Calculated properties

CaS2 (Immm) was studied in PBEsol, where its mean atomic volume equals 22.5 Å3/atom.